When a Zn atom (bonded to 4 O; 2.45 Å from the defect) at interstitial H (charge +1; as a hydroxyl; nearest metals Zn at 2.5 Å, In at 2.7 Å, Ga at 3.2 Å, Ga at 3.4 Å and Zn at 3.5 Å) in amorphous InGaZnO$_{4}$ with a low mass density of 5.24 g cm⁻³ is calculated with r2SCAN meta-GGA (remark: not checked against measurements; a learned potential made the glass; without the cell's charged background, about 0.2 eV higher per unit of positive charge; with the core hole its sign may differ), the initial-state Zn 1s core-level binding energy shift relative to the Zn average in the defect-free film is 0.13 eV and the initial-state Zn 1s core-level shift (CLS) from the same atom's binding energy in the pristine structure is 0.08 eV.
We ran r2SCAN meta-GGA on a Zn atom (bonded to 4 O; 2.73 Å from the defect) at an O vacancy (charge +2; the missing O was bonded to 1 Ga and 3 Zn; nearest metals Ga at 1.8 Å, Zn at 2.0 Å, Zn at 2.2 Å, Zn at 2.7 Å and In at 3.6 Å) in amorphous In-Ga-Zn-O (In:Ga:Zn = 2:1:2) (remark: not checked against measurements; a learned potential made the glass; without the cell's charged background, about 0.2 eV higher per unit of positive charge; with the core hole its sign may differ) and found that its initial-state Zn 1s core-level binding energy shift relative to the Zn average in the defect-free film is 0.34 eV and its initial-state Zn 1s core-level shift (CLS) from the same atom's binding energy in the pristine structure is 0.26 eV.